First-principles data

gas-phase reaction MoH2Cp2 + C6H5OH → MoH(OC6H5)Cp2 + H2, second reactant: a molecular model of a phenolic hydroxyl; surface modeled: an oxidised carbon mask, or a resist | r²SCAN-D4//ωB97X-D3(BJ) (remark: not checked against measurements) | activation enthalpy at 298 K (from separated reactants, singlet path) 151.1 kJ/mol
Rh(CH2CHCH2)3 + SiH2I2 → Rh(CH2CHCH2)2I + SiH2ICH2CHCH2 (gas-phase ligand exchange) | PW6B95-D3(BJ)//ωB97X-D3(BJ) (remark: not checked against measurements) | activation enthalpy at 298 K (from separated reactants, singlet path) 16.9 kJ/mol
gas-phase reaction Zr(N(CH3)2)3Cp → Zr(CH3NCH2)(N(CH3)2)Cp + HN(CH3)2 | r²SCAN+rVV10//PBE0-D3(BJ) (remark: the same calculation in ωB97M-V missed its lab check on main-group barriers; the saddle lies below the separated products) | activation enthalpy at 298 K (one step) 116.1 kJ/mol
gas-phase reaction Zn(OMe)2 + NH3 → Zn(NH2)(OMe) + MeOH | PBE0-D3(BJ) (remark: not checked against measurements; the saddle lies below the separated products; the reactants first form a complex; the barrier from the reactants' complex may be much higher) | activation enthalpy at 298 K (one step, from separated reactants) -17.4 kJ/mol | activation entropy at 298 K and 1 bar (one step, from separated reactants) -144 J/(mol K)
the gas-phase reaction SbH2(iBu) → SbH3 + Me2C=CH2 | CCSD(T)//PBE0-D3(BJ) (remark: not checked against measurements) | activation enthalpy at 298 K (one step) 231.1 kJ/mol
homogeneous gas-phase protolytic reaction between SiH4 and HI producing SiH3I and H2 | PW6B95-D3(BJ)//ωB97X-D3(BJ) (remark: the same calculation in ωB97M-V missed its lab check on activation energies) | activation enthalpy at 298 K (from separated reactants, singlet path) 148.6 kJ/mol
gas-phase reaction SiF3N(CH3)2 → CH3NCH2 + SiHF3 | optB88-vdW//PBE0-D3(BJ) (remark: the same calculation in ωB97M-V missed its lab check on main-group barriers) | activation enthalpy at 298 K (one step) 295.4 kJ/mol
gas-phase reaction Sn(dmamp)2 + HF → SnF(dmamp) + Hdmamp, dmamp: 1-dimethylamino-2-methyl-2-propoxo | r²SCAN-D4//PBE0-D3(BJ) (remark: not checked against measurements; the saddle lies below the separated products; the reactants first form a complex; the barrier from the reactants' complex may be much higher) | activation enthalpy at 298 K (one step, from separated reactants) -40.6 kJ/mol
homogeneous gas-phase protolytic reaction between ZrCl4 and CH3OH producing Zr(CH3O)Cl3 and HCl | r²SCAN-D4//ωB97X-D3(BJ) (remark: the same calculation in ωB97M-V missed its lab check on activation energies; the saddle lies below the separated products) | activation enthalpy at 298 K (from separated reactants, singlet path) -9.0 kJ/mol
gas-phase reaction PH2(NH2) → PH + NH3 | ωB97M(2)//PBE0-D3(BJ) (remark: not checked against measurements; the products need a change of spin) | activation enthalpy at 298 K (one step) 245.1 kJ/mol
gas-phase reaction Mo(OEt)4 → MoH(OEt)3 + MeCHO | ωB97M(2)//ωB97M-V (remark: not checked against measurements; the saddle lies below the separated products) | activation enthalpy at 298 K (one step) 123.7 kJ/mol
gas-phase reaction TeH(iBu) → TeH2 + Me2C=CH2 | ωB97M(2)//PBE0-D3(BJ) (remark: not checked against measurements) | activation enthalpy at 298 K (one step) 221.5 kJ/mol
ligand exchange between MoF6 and SiH3N(CH3)2 to give Mo(N(CH3)2)F5 and SiH3F in the gas phase | PW6B95-D3(BJ)//ωB97X-D3(BJ) (remark: not checked against measurements) | activation enthalpy at 298 K (from separated reactants, singlet path) -12.4 kJ/mol
gas-phase reaction TaF4(NEtMe) → TaF4(NHMe) + C2H4 | ωB97M-V//PBE0-D3(BJ) (remark: not checked against measurements) | activation enthalpy at 298 K (one step) 292.7 kJ/mol | Gibbs energy of activation at 298 K and 1 bar (one step) 291 kJ/mol | Gibbs energy of activation at 500 K and 1 bar (one step) 290 kJ/mol | Gibbs energy of activation at 700 K and 1 bar (one step) 288 kJ/mol
gas-phase reaction In(vinyl)3 → InH(vinyl)2 + C2H2 | CCSD(T)//PBE0-D3(BJ) (remark: not checked against measurements) | activation enthalpy at 298 K (one step) 224.3 kJ/mol
the gas-phase reaction cyclo[C(CH3)(SiH3)CHCHCHCH] → cyclo[CH(CH3)CHCHCHCH] + SiH2 | ωB97M(2)//ωB97M-V (remark: the same calculation in ωB97M-V missed its lab check on main-group barriers) | activation enthalpy at 298 K (one step) 287.0 kJ/mol